Calculated properties

pair of bare Ru(0001) and, as its reference, amorphous SiO2 with 4.1 OH/nm², initial uptake of pentakis(dimethylamido)tantalum after the inhibitor acetylacetone (enol) (100 Pa; a full layer wherever it stays), precursor partial pressure 10 Pa / transition-state theory on rev-vdW-DF2//r2SCAN+rVV10 (no better than guessing on published processes) (remark: this method missed its lab check on sticking probabilities; first steps on ideal surfaces, not a film's selectivity; one patch of a glass that a learned potential made; the slab has a lower form; this approach missed its lab check on selectivity; uptake on Ru(0001) is rough) / log10 of the uptake rate ratio of Ru(0001) to SiO2 at 150 °C -10.5 / log10 of the uptake rate ratio of Ru(0001) to SiO2 at 250 °C -10.5 / log10 of the uptake rate ratio of Ru(0001) to SiO2 at 350 °C -10.5